First-principles data

crystal & case & functional & remark & d(N–Ga) of the new bond in the product [Å] \\
\hline
fluorine-passivated β-Ga$_2$O$_3$(010) with 11.6 fluorine atoms per nm² & ligand transfer F* + Si(CH3)3(NMe2) → NMe2* + SiF(CH3)3, which hands NMe2 to a top Ga atom (originally bonded to 3 F and 2 O), 1.37 nm² supercell & r2SCAN+rVV10 & the surface is metastable, as it has a lower form & 2.06 \\